compound	symmetry	functional	remark	formation enthalpy [eV per atom]
Ni₃GeTe₂	P6₃/mmc	LDA	doubtful: it includes the strain energy of another functional's geometry	-0.31
NiCu₃	Pmmn	rev-vdW-DF2	doubtful: it includes the strain energy of another functional's geometry	0.02